MgZnO2 (magnesium zinc oxide) (No. 166), (11-20) facet, 6.1 Å thick layer by PBE → conduction band minimum below the vacuum level 3.9 eV
Mn2AlAs (manganese aluminum arsenide) (No. 4), Si(Al) center, 12.5% Si doping by PBE → net spin magnetisation per cell 30.56 Bohr magnetons, largest local magnetic moment (spin contribution) 2.260 Bohr magnetons